Computed values

Calculations on BaSrCa2N2Cl2 (space group R3m) (2 + 2 superlattice) with GGA-PBE (remark: doubtful) yield a reciprocal of the direction-averaged inverse hole effective mass of 4.088 mₑ.

With GLLB-SC, we obtain for Mg2S3SeZn2 (space group Cm, No. 8) (2/2 superlattice) a reciprocal of the direction-averaged inverse hole effective mass of 0.567 mₑ.